DFT results

(111) face of bare copper, ordered monolayer of the alcohol C12H26O (R-OH → RO* + ½ H2, R = dodecyl)
functional: BEEF-vdW on rev-vdW-DF2 geometries
remark: this kind of calculation missed its lab check
optimal packing density among 3.64, 4.55 and 5.21 (lowest energy per molecule): 3.64 molecules/nm²

bare monoclinic WO3(001), ordered monolayer of the thiol C6H6S (R-SH → RS* + H*, R = phenyl, H* on a surface anion)
functional: r2SCAN+rVV10 on rev-vdW-DF2 geometries
remark: this kind of calculation missed its lab check; at one density or more, protons moved, so the layer isn't quite the equation's product
molecular surface concentration (1.84 or 3.69, whichever has the lower energy per molecule): 3.69 molecules/nm²

adsorbate-free TiN(100), ordered monolayer of the carboxylic acid C7H6O2 (R-COOH → RCOO* + ½ H2, R = phenyl)
functional: r2SCAN+rVV10 on rev-vdW-DF2 geometries
remark: this kind of calculation missed its lab check
optimal packing density among 3.2, 3.74 and 4.48 (lowest energy per molecule): 4.48 molecules/nm²

adsorbate-free Cu2O(111), ordered monolayer of the carboxylic acid C5H10O2 (R-COOH → RCOO* + H*, R = butyl, H* on a surface anion)
functional: rev-vdW-DF2
remark: this kind of calculation missed its lab check; a non-stoichiometric surface may be more stable; at one density or more, not every molecule is bonded to the surface; at one density or more, protons moved, so the layer isn't quite the equation's product; at one density or more, includes a rearrangement of the surface
molecular surface concentration (3.23 or 4.84, whichever has the lower energy per molecule): 3.23 molecules/nm²